When the reaction Ge-Se + NH3 → Ge-NH2 + H-Se of one molecule with one Ge-Se bond in glassy GeSe (pre-reaction complex at one 2.5 Å bond chosen for a low-energy transition state, attacked Ge bonded to 2 Se, leaving Se bonded to 2 Ge, Ge–Se–Ge angle 93°) is calculated with r2SCAN+rVV10 (remark: a learned potential made the glass), the Ge(attacked)–Se(leaving) distance is 2.50 Å, the internuclear distance r between the attacked germanium and the nitrogen of the attacking molecule is 2.05 Å, the distance between the attacking molecule's nitrogen and the transferring hydrogen is 1.03 Å and the Se···H distance (leaving atom to transferred atom) is 3.29 Å.